compound; space group; system; functional; remark; highest phonon wavenumber at q = 0 (without LO–TO splitting) [cm-1]
AsIn2P; R-3m, No. 166; -; PBEsol; without LO-TO splitting; 356
Nb2V3Fe; R-3m; -1.5% biaxial strain in the (0001) plane; HSE06; without LO-TO splitting; 434
In3Al2P2Sb3; R3m; -1.5% biaxial strain in the (0001) plane; PBEsol; without LO-TO splitting; 420
AlAsGa4P4; R3m, No. 160; -; PBEsol; without LO-TO splitting; 445
AgInSe4Zn2; I-42m, No. 121; -; HSE06; without LO-TO splitting; 221
OTi6; P-31m, No. 162; [0001] axis strained uniaxially by +2.4%; PET-OMat-S (machine-learned potential); without LO-TO splitting; 480
xenon (Xe); P6_3/mmc, No. 194; at a pressure of 4.5 GPa; rVV10; without LO-TO splitting; 107
GeSi2Sn; Cm, No. 8; -; PBEsol; without LO-TO splitting; 424